Computed values

r2SCAN gives Li8Ta7MoO24 [Cm] (remark: the magnetic order is undecided) a maximum local magnetic moment of 0.44 μB, a net magnetization of 0.03 T and an energetic preference for ferromagnetism over the lowest-lying alternative ordering of 0.0 meV per magnetic atom.
r2SCAN predicts that the (312) face of CuAl2-type dichromium boride (no spin) has a specific surface energy of 3.79 J/m².
r2SCAN gives Ni3CuO [Pm-3m] a formation energy of -0.15 eV/atom.
HSE06 predicts that Ba2ZrF8 [Pnma] has a calculated band gap of 8.47 eV.
r2SCAN+rVV10 predicts that La3TlO [Pm-3m] has a calculated band gap of 0.00 eV.
r2SCAN+rVV10 gives the (11-20) face of BaAl5 [P6/mmm] a specific surface energy of 0.97 J/m².
Experiment gives SnS (Pnma) a band gap of 1.1 eV (orthorhombic, approximate). HSE06 gives herzenbergite (tin monosulfide) a calculated band gap of 1.16 eV.
r2SCAN predicts that the (212) face of TiZn2Ga [P4/mmm] has an E_vac − EF of 4.16 eV.